Computed values

When BaCrSb2 (I4/mmm) (-1.5% uniaxial strain along [001]) is calculated with DFT-PBE, the a-axis length is 4.435 Å, the unit-cell edge length c is 24.69 Å, the density ρ is 5.921 g cm⁻³, the average distance from each atom to its closest neighbor is 3.045 Å, the distance from antimony to the closest atom in its first coordination shell is 2.742 Å and the distance from antimony to the furthest atom in its first coordination sphere is 3.136 Å.
When ordered W$_{0.5}$Mo$_{0.5}$Te$_{2}$ (Cm) (-1% biaxial strain in the (100) plane) is calculated with rev-vdW-DF2, the a-axis length is 14.37 Å, the b is 3.521 Å, the unit-cell edge length c is 6.099 Å, the density ρ is 8.591 g cm⁻³, the average distance from each atom to its closest neighbor is 2.734 Å and the distance from tungsten to the closest atom in its first coordination shell is 2.733 Å.
We ran DFT-PBEsol on Pb$_{3}$ZrTi$_{2}$O$_{9}$ (Cmmm) and found that its a-axis length is 5.651 Å, its b is 16.94 Å, its unit-cell edge length c is 4.019 Å, its density ρ is 8.221 g cm⁻³ and its average distance from each atom to its closest neighbor is 2.088 Å.
When YHf$_{2}$Ta (Pmm2) (-1.6% biaxial strain in the (001) plane) is calculated with DFT-PBE, the a-axis length is 3.115 Å, the b is 4.974 Å, the unit-cell edge length c is 5.855 Å, the density ρ is 11.47 g cm⁻³, the average distance from each atom to its closest neighbor is 3.034 Å and the distance from yttrium to the closest atom in its first coordination shell is 3.115 Å.
When YInSi2O7 (C2) is calculated with DFT-r2SCAN, the a-axis length is 6.776 Å, the b is 8.780 Å, the unit-cell edge length c is 4.712 Å, the density ρ is 4.498 g cm⁻³, the average distance from each atom to its closest neighbor is 1.730 Å and the angle between the a and c axes of the conventional cell is 101.6 deg.
We ran PBE+D3(BJ) on YVN$_{2}$Br$_{2}$ (R3m) and found that its a-axis length is 3.619 Å, its unit-cell edge length c is 28.47 Å, its density ρ is 5.054 g cm⁻³, its average distance from each atom to its closest neighbor is 2.250 Å, its distance from yttrium to the closest atom in its first coordination shell is 2.214 Å and its distance from yttrium to the furthest atom in its first coordination sphere is 2.336 Å.
We ran DFT-PBEsol on ordered W$_{0.8}$Mo$_{0.2}$N (P$\bar{6}$m2) and found that its a-axis length is 2.844 Å, its unit-cell edge length c is 14.34 Å, its density ρ is 14.90 g cm⁻³ and its average distance from each atom to its closest neighbor is 2.171 Å.
When NaTiNI (R3m) is calculated with DFT-PBEsol, the a-axis length is 3.415 Å, the unit-cell edge length c is 21.14 Å, the density ρ is 4.939 g cm⁻³ and the average distance from each atom to its closest neighbor is 2.424 Å.
When Si2GeO6 (C2) (+1.6% biaxial strain in the (010) plane) is calculated with DFT-PBE, the a-axis length is 8.947 Å, the b is 4.978 Å, the unit-cell edge length c is 5.662 Å, the density ρ is 2.961 g cm⁻³, the average distance from each atom to its closest neighbor is 1.646 Å and the distance from oxygen to the closest atom in its first coordination shell is 1.628 Å.
When CdMnSe$_{2}$ (Cm) (-0.8% biaxial strain in the (010) plane) is calculated with DFT-PBEsol, the a-axis length is 7.116 Å, the b is 4.252 Å, the unit-cell edge length c is 6.786 Å, the density ρ is 5.262 g cm⁻³, the average distance from each atom to its closest neighbor is 2.513 Å and the distance from selenium to the closest atom in its first coordination shell is 2.480 Å.
We ran DFT (LDA) on Pb$_{2}$FeCoO$_{6}$ (Fm$\bar{3}$m) (at 8 GPa) and found that its a-axis length is 7.416 Å, its density ρ is 10.18 g cm⁻³, its average distance from each atom to its closest neighbor is 2.007 Å, its distance from oxygen to the closest atom in its first coordination shell is 1.853 Å, its distance from oxygen to the furthest atom in its first coordination sphere is 1.855 Å and its relative volume change is -3.677 %.
When AgS (C2/c) (-1.6% biaxial strain in the (001) plane) is calculated with DFT-PBEsol, the a-axis length is 5.955 Å, the b is 4.161 Å, the unit-cell edge length c is 6.309 Å, the density ρ is 6.197 g cm⁻³, the average distance from each atom to its closest neighbor is 2.412 Å and the distance from sulfur to the closest atom in its first coordination shell is 2.412 Å.